Calculated properties

Task: estimate the PBEsol result for LaCoIr in Imma.
Answer: cell volume per atom 17.0 Å3/atom